First-principles data

tetragonal barium tritelluride (P4̄2₁m, No. 113) by PET-MAD-S 1.6 (machine-learned potential) => formation energy from the elements -1.1 eV/atom